Calculated properties

r2SCAN run on NiCu3O6 (space group Cmmm), (221) surface plane finished: surface energy σ = 0.96 J/m2
r2SCAN run on Zn14Cu3Ca2 (space group R-3m), (01-12) surface plane finished: surface energy σ = 1.21 J/m2
r2SCAN+rVV10 run on HfFe2Ge (space group Fm-3m), (111) surface plane, no spin (remark: may be polar) finished: surface energy σ = 3.65 J/m2
r2SCAN+rVV10 run on (C2H6)(CH4)(HCl)2(PBrF2) (space group P-1), (-211) surface plane (remark: perhaps lowered by a distortion) finished: surface energy σ = 0.08 J/m2